DFT results

CH₃C(N)NC(CH₂)O* → CH₃C(N)NCCH₂* + O* on Cu(111) | r2SCAN+rVV10//rev-vdW-DF2 (remark: not checked against measurements) | reaction energy (each species adsorbed separately) 0.97 eV
zinc-blende InP, N_{P}-Vac_{P} complex, charge +3, Cs symmetry, local vibrational mode: the 2nd highest of 3 | r2SCAN | share of the mode's kinetic energy (on the defect's N) 0.94 | angle of the motion from a ⟨110⟩ direction (for the defect's N) 0 degrees
monoclinic HfO₂ (P2₁/c), Hfᵢ center, charge +3, spin 1/2, about C1 symmetry, nucleus: O with 4 Hf at 2.03 to 2.29 Å, 4.29 Å from the atom with the most spin | DD-PBE0 on HSE06 geometries | isotropic ¹⁷O hyperfine coupling a -0.91 MHz | axial ¹⁷O hyperfine coupling b (A∥ = a + 2b) -3.30 MHz | quadrupole coupling eQVzz/h of ¹⁷O 1.21 MHz | net spin on the atom (in its Voronoi cell) 0.025 electrons
Co₂YSi₂ (I4/mmm), r2SCAN-relaxed structure | PBEsol | product ρλ of resistivity and mean free path (constant mean free path, along a) 16.0 ×10⁻¹⁶ Ω m² | product ρλ of resistivity and mean free path (constant mean free path, along c) 10.8 ×10⁻¹⁶ Ω m² | product ρλ of resistivity and mean free path (constant mean free path, from the conductivity's mean over directions) 13.8 ×10⁻¹⁶ Ω m²
gaseous Fe(CO)4(NH3)⁻, doublet, in loosely held pieces, anion of: amminetetracarbonyliron | ωB97X-D3(BJ) | zero-point energy 1.863 eV
V_O in amorphous Ga-Zn-O (Ga:Zn = 5:1 at. ratio), structure 5, 174 atoms per cell, EF = EC, μ = ½E(O₂) | HSE06 (relaxed in HSE06) (remark: a learned potential made the glass; not checked against measurements) | formation energy at the most stable site (charge +2) 3.45 eV | formation energy at the most stable site (charge 0) 2.56 eV
non-crystalline Si₃N₄, one H2 molecule, lowest-energy site in one cell, centered 2.55 Å from the nearest atom of the pristine glass, shortest contact H–N 2.20 Å | r2SCAN+rVV10 (remark: not checked against measurements; a learned potential made the glass; for the intact gas, which may also react with the glass) | solution energy (from the free gas, negative if bound) 0.05 eV | zero-point correction to the solution energy 0.14 eV
1st TS of Ga-As scission in GaAs wet etching (etchant H₃PO₄, water solvent, cluster model Ga(OH)₂(H₂O)-AsH₂), 2 further explicit waters, etchant at 1 mol/L, a path on which the metal first binds the new group; at this point: Ga-O forms | B3LYP-D4/C-PCM | Ga-As distance (bond to the leaving group) 2.410 Å | magnitude of the imaginary frequency 68 cm-1 | Ga-O distance (forming bond) 2.858 Å | angle between the forming bond and the bond to the leaving group 88 degrees
6.25 cat.% Al + 3.12 cat.% Ce co-doped tetragonal HfO₂ (P42/nmc) with compensating O vacancies on 1.56% of O sites, fully relaxed, single Hf₂₉Al₂CeO₆₃ SQS | r2SCAN+rVV10 (remark: the tetragonal cell is distorted, and is tetragonal only on average) | volume per cation site 33.23 Å³
Ce-doped t-ZrO₂ (P42/nmc, 18.8% Ce on cation sites), fully relaxed, single Zr₂₆Ce₆O₆₄ SQS | LDA (remark: the same calculation in r2SCAN+rVV10 missed its lab check) | energy relative to the polar Pca21 phase -30.9 meV per formula unit
HF-dosed m-ZrO₂(1̄11), initially clean, at an uptake of 10.5 HF nm⁻², 1.33 nm² surface cell | r2SCAN+rVV10 (remark: a rebuilt layer, which a real surface needn't reach; from a provisional projection) | mean ICOHP of the intact back bonds to O before the modification (surface Zr bonded to 1 F of the added atoms) -3.84 eV | mean ICOHP of the intact back bonds to O after the modification (surface Zr bonded to 1 F of the added atoms) -3.91 eV
otherwise clean Ge(111)-2×2 with adatoms, reaction Cl* + H* → HCl(g) (recombinative desorption) at an adatom and the nearest rest atom (Ge-Cl and Ge-H), 1.66 nm² cell | RPBE//r2SCAN+rVV10 (remark: r2SCAN+rVV10 missed its lab check on barriers) | activation barrier 1.17 eV | reverse barrier (from the adsorbed products) 0.24 eV | overall barrier (largest rise from any state to a later one, desorption included) 1.17 eV
TiB2 (P6/mmm), O trapped at a vacancy of Ti, O next to 2 B, including the vacancy's formation, O taken from H2O with release of H2, removed Ti referred to the pure element | r2SCAN+rVV10 on rescaled r2SCAN geometries (remark: not checked against measurements) | solution energy (without zero-point energy) 8.14 eV | solution energy (with zero-point energy from r2SCAN) 7.93 eV
Ga-doped polar orthorhombic ZrO₂ (Pca2₁) with Ga on 6.25% of cation sites and charge-compensating vacancies on 1.56% of O sites, (001) film, in-plane biaxial strain 0%, a single quasi-random Zr₃₀Ga₂O₆₃ configuration | r2SCAN+rVV10 | effective coordination number of Ga 4.9 | mean bond length of Ga 1.959 Å | effective coordination number of Zr 6.6 | mean bond length of Zr 2.139 Å | effective coordination number of O 3.3 | mean bond length of O 2.127 Å
amorphous InGaZnO4 of low density (4.75 g/cm³), Ga atom (bonded to 4 O; 3.99 Å from the defect) at interstitial H (charge -1; as H on metal; nearest metals Zn at 1.6 Å, Zn at 1.7 Å, Ga at 3.7 Å, In at 3.8 Å and Zn at 3.9 Å) | r2SCAN (remark: such values missed their lab check; a learned potential made the glass; usually not the lowest form at this charge; includes a lasting rearrangement of the glass) | quadrupole coupling C_Q of ⁷¹Ga 30.2 MHz | field-gradient asymmetry η 0.85
reaction TiHCpCl2* → TiCpCl2* + H* on Al-terminated γ-TiAl(110) | harmonic transition-state theory on rev-vdW-DF2 (remark: this method missed its lab check on barriers; no saddle was found on the path) | log10 of the forward rate constant in s⁻¹ (200 °C) 13.0 | log10 of the forward rate constant in s⁻¹ (300 °C) 13.1 | log10 of the forward rate constant in s⁻¹ (400 °C) 13.1 | log10 of the backward rate constant in s⁻¹ (300 °C, per site at unit coverages) 10.9
gaseous Mo(EtCp)(CO)2, name: dicarbonyl(ethylcyclopentadienyl)molybdenum | binary-encounter-Bethe (BEB) theory on Hartree-Fock orbitals with an ωB97M-V threshold (remark: not checked against measurements; its ionization threshold is unsure; Hartree-Fock's electronic state may differ from DFT's) | peak total electron-impact ionization cross section 26.1 Å² | electron energy at the peak of the ionization cross section 78 eV
tetragonal Ni₃Ta, monocrystalline with (111) top facet, current flow in the plane of that facet and normal to [11̄0], zero surface specularity | r2SCAN + a Boltzmann size-effect model (remark: not checked against measurements; its bulk resistivity comes from a calculation that missed its lab check) | square-wire resistivity at 295 K (5 nm wide) 42.6 μΩ cm | square-wire resistivity at 295 K (10 nm wide) 26.7 μΩ cm | square-wire resistivity at 295 K (20 nm wide) 18.6 μΩ cm
amorphous In-Ga-Zn-O (In:Ga:Zn = 1:3:6), Ga atom (bonded to 4 O at 1.82 to 1.88 Å), quenched sample no. 2, free of defects | r2SCAN (remark: such values missed their lab check; a learned potential made the glass; the sign means little, as η is near 1) | quadrupole coupling C_Q of ⁷¹Ga -12.0 MHz | field-gradient asymmetry η 0.96
wurtzite AlN with Ca on 8.33% of the cation sites and V on 4.17% of the cation sites, stress-free, one quasi-random Al42Ca4V2N48 cell, single domain | r2SCAN (remark: the same calculation in r2SCAN+rVV10 missed its lab check) | piezoelectric constant d33 7.1 pm/V | piezoelectric constant d31 -2.8 pm/V | piezoelectric constant d15 -2.8 pm/V | piezoelectric constant d33,f of a clamped film (along c) 4.97 pm/V
C-type Sc₂O₃, N_{O}-Hᵢ complex, charge 0, C1 symmetry, atom: the defect's N, with 1 H and 4 Sc as neighbours | r2SCAN | on-site force constant (stiffest axis, with all other atoms held) 47.3 eV/Å² | on-site force constant (middle axis, with all other atoms held) 16.9 eV/Å² | on-site force constant (softest axis, with all other atoms held) 9.72 eV/Å²
Hf(OMe)4 adsorbed on bare TiN(100), 0.86 intact molecules per nm² | r2SCAN+rVV10 (remark: this method missed its lab check; counts from the monomer, though the vapour can be largely dimers) | adsorption energy (negative if bound) -3.78 eV
gas-phase reaction SiH2Br2 → SiHBr + HBr | ωB97M-V (remark: this method missed its lab check on main-group barriers) | activation enthalpy at 298 K (one step) 270.9 kJ/mol | activation entropy at 298 K and 1 bar (one step) 19 J/(mol K)
cyclo[CCHCHCHCHCH] adsorbed on W(110) | rev-vdW-DF2 | net Bader charge on the adsorbate -1.16 e | work function change on adsorption (one adsorbate per 1.14 nm²) -0.59 eV | highest harmonic wavenumber of the adsorbate 3060 cm-1